DFT results

According to MS0, Pt4TiSe5Te5 (P3m1, trigonal) has a density of states within about 0.4 eV of the Fermi level of 0.357 states/eV per atom, a spin polarisation near the Fermi level of 8.63 % and a largest spin moment on one atom of 0.131 μB.

According to r²SCAN, Zn3Cd2Se2Te3 (Cm, monoclinic) has an electron effective mass of 0.10 m_e.

According to HISS, a free-standing 2D crystal of NbPo2H (R3m, rhombohedral) (2-layer) has a computed smallest direct gap of 2.040 eV.

According to BEEF-vdW, RhPoBr (C2/m) has a bulk modulus of 17 GPa.

According to PET-OMat-S (machine-learned potential), the neutral point defect V_Ge (site 3 of 3) in Sn2Ge3Si7 (Pm, monoclinic) (24-site supercell, all Δμ = 0 relative to the elemental phases) has a formation energy of 2.4 eV.

At the HSE level, Cu substituting for Si in Si2N2O (Cmc21) (1 in 16) shows a lattice constant a of 8.965 Å, a lattice constant b of 5.514 Å, a lattice constant c of 4.873 Å, a mean distance from the doped site to its 4 nearest neighbours of 1.859 Å and a change in volume per atom of 1.300 %.

At the GGA-PBEsol level, Hf2AlSi2 (Immm) shows a computed band gap of 0.0 eV.

At the rVV10 level, a sheet of ZrSn3Se8 (P2/m) (2 layers) shows an ionization potential of 6.1 eV.